| Compound | Space group | System | Theory | Remark | Result |
|---|---|---|---|---|---|
| HfSSe | P2_1/m, monoclinic | - | DFT-LDA | doubtful: it includes the strain energy of another functional's geometry | formation energy from the elements -1.50 eV/atom |
| Al6P3As2Sb | P3m1 | on the lattice of Ga6P3As2Sb | HSE06 hybrid DFT | - | calculated bandgap 0.96 eV |